DFT results

When the Σ3 [1-10] asymmetric tilt grain boundary joining (11-1) and (-1-15) grain faces in CsCl-type IrAl is calculated with r2SCAN + Landauer transport (remark: this method missed its lab check on pure metals' clean boundaries; may not be converged), the specific resistance is 8.67 fΩ m², the mean electron reflection probability (incident from the (11-1) grain) is 72.8 %, the mean electron reflection probability (incident from the (-1-15) grain) is 73.3 % and the Landauer conductance per area is 0.08433 ×10¹⁵ S/m².
When the Σ53 (950)[001] symmetric tilt grain boundary in fcc Al is calculated with PBEsol + Landauer transport (remark: the same calculation in r2SCAN missed its lab check), the specific resistance is 0.369 fΩ m², the mean electron reflection probability is 35.4 % and the Landauer conductance per area is 0.9596 ×10¹⁵ S/m².
When the hcp Ru(0001) / 7.1 N atoms per nm² / fcc Rh(111) junction (stacking listed from the bottom, up to 0.3% strain, close-packed rows aligned) is calculated with PBEsol + Landauer transport (remark: the same calculation in r2SCAN missed its lab check on sharp joins of pure metals; an idealized interface), the specific resistance is 0.825 fΩ m², the mean electron reflection probability (incident from the lower Ru) is 56.5 %, the mean electron reflection probability (incident from the upper Rh) is 65.8 % and the Landauer conductance per area is 0.7416 ×10¹⁵ S/m².
When the (11-23)[1-100] symmetric tilt grain boundary in hcp Zr is calculated with LAK + Landauer transport (remark: the same calculation in r2SCAN missed its lab check; a lower structure may exist), the specific resistance is 4.71 fΩ m², the mean electron reflection probability is 70.8 % and the Landauer conductance per area is 0.1504 ×10¹⁵ S/m².
When the fcc Cu(111) / 6 atomic planes of Ta-terminated anti-CdI2-type Ta2N(0001) / fcc Cu(111) junction (written from the bottom layer up, lattice-matched with 13:9:13 surface cells, strains up to 0.8%, close-packed rows misoriented by 14° at the lower interface and 14° at the upper, upper lead in the same crystal orientation as the lower) is calculated with PBEsol + Landauer transport (remark: the same calculation in r2SCAN missed its lab check on sharp joins of pure metals; an idealized interface), the specific resistance is 1.70 fΩ m², the mean electron reflection probability is 65.4 % and the Landauer conductance per area is 0.3850 ×10¹⁵ S/m².
We ran r2SCAN + Landauer transport on the bcc Ta(110) / C54 TiSi2(001) junction (bottom → top, 10:4 surface cells, max. strain 0.9%, θ = 4° between close-packed rows of successive crystals, axes a < b < c) (remark: this method missed its lab check on sharp joins of pure metals; an idealized interface) and found that its specific resistance is 1.59 fΩ m², its mean electron reflection probability (incident from the lower Ta) is 79.2 %, its mean electron reflection probability (incident from the upper TiSi2) is 33.7 % and its Landauer conductance per area is 0.3557 ×10¹⁵ S/m².
We ran LAK + Landauer transport on the asymmetric 41.0° grain boundary (1 -11 7)/(3 -3 1) (Σ57) in fluorite NiSi2 (remark: the same calculation in r2SCAN missed its lab check on pure metals' clean boundaries) and found that its specific resistance is 4.21 fΩ m², its mean electron reflection probability (incident from the (1 -11 7) grain) is 68.6 %, its mean electron reflection probability (incident from the (3 -3 1) grain) is 69.3 % and its Landauer conductance per area is 0.1639 ×10¹⁵ S/m².
When the Σ11 (77-1)/(-5-57)[1-10] asymmetric tilt grain boundary in fcc Rh is calculated with r2SCAN + Landauer transport (remark: this method missed its lab check), the specific resistance is 0.372 fΩ m², the mean electron reflection probability (incident from the (77-1) grain) is 46.7 %, the mean electron reflection probability (incident from the (-5-57) grain) is 45.0 % and the Landauer conductance per area is 1.232 ×10¹⁵ S/m².
We ran LAK + Landauer transport on the asymmetric 24.7° tilt grain boundary about [110], (-6 6 5)/(-7 7 1) in CsCl-type RuAl (remark: the same calculation in r2SCAN missed its lab check on pure metals' clean boundaries) and found that its specific resistance is 1.21 fΩ m², its mean electron reflection probability (incident from the (-6 6 5) grain) is 62.6 %, its mean electron reflection probability (incident from the (-7 7 1) grain) is 62.0 % and its Landauer conductance per area is 0.5167 ×10¹⁵ S/m².
When the superlattice intrinsic stacking fault on (1 1 1) with displacement vector 1/3[-1 -1 2] in L12 Al3Lu is calculated with PBEsol + Landauer transport (remark: the same calculation in r2SCAN missed its lab check on pure metals' clean boundaries), the specific resistance is 0.632 fΩ m², the mean electron reflection probability is 26.7 % and the Landauer conductance per area is 0.4229 ×10¹⁵ S/m².
When the (40-45)[1-210] symmetric tilt GB in hcp Ru is calculated with LAK + Landauer transport (remark: the same calculation in r2SCAN missed its lab check), the specific resistance is 0.579 fΩ m², the mean electron reflection probability is 49.3 % and the Landauer conductance per area is 0.8508 ×10¹⁵ S/m².
We ran PBEsol + Landauer transport on the Σ51 (772)[1-10] symmetric tilt grain boundary in bcc W (remark: the same calculation in r2SCAN missed its lab check) and found that its specific resistance is 1.51 fΩ m², its mean electron reflection probability is 57.6 % and its Landauer conductance per area is 0.3816 ×10¹⁵ S/m².